{"formula": "the gas-phase dissociation MgCpPh → MgCp + Ph", "xc": "r²SCAN-D4//ωB97X-D3(BJ)", "remark": "not checked against measurements", "bond dissociation energy at 0 K [eV]": 2.85}
{"formula": "gas-phase dissociation ScCl2(OSiMe3) → ScCl(OSiMe3) + Cl", "xc": "CCSD(T)//ωB97X-D3(BJ)", "remark": "not checked against measurements", "bond dissociation energy at 0 K [eV]": 5.33}